Simulation summary

o-P2O5 was studied in DFT (LDA), where its electron band mass equals 0.60 m₀.
Within DFT-PBE, ordered In0.5Ga0.5N (P3m1, no. 156) (-3% isotropic strain within the (11-20) plane) (remark: doubtful: the gap is so narrow that the bands may be inverted) is found to have an electron band mass of 0.06 m₀.
InGa5N6 (Cm, no. 8) (+3% axial strain along [001] at fixed cross-section) was studied in DFT (LDA), where its electron band mass equals 0.14 m₀.
Within r2SCAN+rVV10, ordered MoSe0.75S1.25 (Cm, no. 8) (remark: doubtful) is found to have an electron band mass of 0.65 m₀.
LaPb2TaO6 (C2/m, no. 12) (+2.4% isotropic strain within the (001) plane) was studied in DFT-PBE, where its electron band mass equals 0.35 m₀.
Within DFT-PBE, Li6TeO6 (R-3, no. 148) is found to have an electron band mass of 0.75 m₀.
Li3Ag2F5 (Immm) (+1.6% biaxial strain in the (001) plane) was studied in DFT-r2SCAN, where its electron band mass equals 0.93 m₀.
Within DFT-PBE, K3Cu3As2 (R-3m, no. 166) (under biaxial strain of +3% in the (0001) plane, other dimensions fixed) is found to have an electron band mass of 0.46 m₀.
Within PBE+U, KBiHf2O6 (Amm2, no. 38) is found to have an electron band mass of 1.07 m₀.
Within DFT-PBE, half-Heusler TiNiSi is found to have an electron band mass of 0.89 m₀.
Ga2Al2GeO8 (C2/m, no. 12) was studied in DFT-PBEsol, where its electron band mass equals 0.32 m₀.
Within r2SCAN+rVV10, orthorhombic SiSe2 (Ibam, no. 72) (+1% isotropic strain within the (100) plane) is found to have an electron band mass of 0.69 m₀.